When a substitutional Ru impurity at the Al site (Ru_Al) in corundum (Al2O3) (lowest-energy configuration for each charge state) is calculated with HSE06 (remark: the supercell may bias an open shell's anisotropy; not checked against measurements), the ΔEf (q = +1, EF = E_VBM) at a hydrostatic volume change ΔV/V0 = -1.5% is 147 meV, the ΔEf (q = +1, EF = E_VBM) at a hydrostatic volume change ΔV/V0 = +1.5% is -140 meV, the ΔE_form (-2% biaxial strain, (001) plane, q = +1, EF at VBM) is 352 meV, the ΔE_form (+2% biaxial strain, (001) plane, q = +1, EF at VBM) is -134 meV, the formation energy at -1% strain under [100] uniaxial stress relative to the unstrained crystal, charge state +1, energetically most favourable orientation, Fermi level at the valence band maximum is 46 meV and the formation energy at +1% strain under [100] uniaxial stress relative to the unstrained crystal, charge state +1, energetically most favourable orientation, Fermi level at the valence band maximum is -33 meV. When HfO2 in the tetragonal P42/nmc phase with 3.12% silicon and 3.12% titanium substitution on the cation sublattice (fully relaxed, single Hf30SiTiO64 SQS) is calculated with r2SCAN (remark: the same calculation in r2SCAN+rVV10 missed its lab check; the tetragonal cell is distorted, and is tetragonal only on average), the one third of the trace of the static dielectric tensor at fixed strain is 37.3, the smallest eigenvalue of the static εr tensor at zero strain change is 19.3, the intermediate principal static dielectric constant (strain-clamped) is 44.2 and the largest principal static relative permittivity ε^S is 48.5. We ran PBEsol on Ru at the Cu/TiN coincidence phase boundary with (111) planes facing each other and N-terminated TiN (Γ = 1/0.66 atoms/nm², 4:3 interface supercell, twisted by 30°, TiN lattice strained -2.4% and -2.4%) (remark: the same calculation in r2SCAN missed its lab check; an idealized interface, with no sites tried inside the TiN; the two sides sheared, so it depends on the coverage) and found that its change in Griffith work of interfacial separation per solute atom (Rice-Wang, negative if embrittling), solute on the copper fracture surface is 0.35 eV. We ran HSE06 ΔSCF on a Si atom (bonded to 3 O at 1.59 to 1.77 Å and 1 C at 1.87 Å; 2.5 Å from the defect's centre; 1.0 Å into the amorphous SiO2 from the interface at the C face (000-1) of 4H-SiC) at interstitial C (charge +2; 1.9 Å into the amorphous SiO2 from the interface at the C face (000-1) of 4H-SiC) in a stack of SiO2 on polar 4H-SiC surfaces (remark: atoms' shifts narrowly missed their lab check; one small model of the interface; the frozen core made Si's shifts 12% too large in test molecules) and found that its Si 2p binding energy shift with respect to the same atom without the defect is 2.39 eV. We ran r2SCAN+rVV10 on α-cristobalite SiO2(101) with 4.9 single silanols per nm², after adsorbing 3.7 HCl per nm² (1.63 nm² cell) and found that its number of broken back bonds per cell is 0.0. We ran HSE06 on r2SCAN geometries on a Ga atom (bonded to 4 O; 3.57 Å from the defect) at interstitial H (charge +1; as a hydroxyl; nearest metals Ga at 2.3 Å, Ga at 2.4 Å, Zn at 2.4 Å, Ga at 2.7 Å and Ga at 2.8 Å) in amorphous gallium-zinc oxide (5:1 Ga:Zn) (remark: such values missed their lab check; a learned potential made the glass; the sign means little, as η is near 1) and found that its ⁷¹Ga NMR quadrupolar coupling parameter C_Q is -13.5 MHz. When HfCl4 on freestanding 1L-WS2 (associative (non-dissociative) adsorption at 0.72 nm⁻²) is calculated with r2SCAN+rVV10, the surface deformation energy is 0.00 eV, the adsorbate strain energy (distortion/interaction analysis) is 0.01 eV, the interaction energy (E_int) of the distorted fragments, adsorbate and surface is -0.45 eV, the nonlocal dispersion component of E_ads is -0.34 eV, the ΔZPVE upon adsorption is 0.01 eV and the highest harmonic wavenumber of the adsorbate is 397 1/cm. When an isolated neutral Cr–Ru atom pair (zero of energy at infinitely separated atoms, lowest electronic state obtained) is calculated with scalar-relativistic CCSD(T) (remark: not checked against measurements; less sure, as one determinant describes the pair poorly), the interaction energy at a separation of 1.3 Å is 16.97 eV, the interaction energy at a separation of 1.4 Å is 7.826 eV, the interaction energy at a separation of 1.5 Å is 2.705 eV, the interaction energy at a separation of 1.6 Å is 0.021 eV and the interaction energy at a separation of 1.8 Å is -1.830 eV.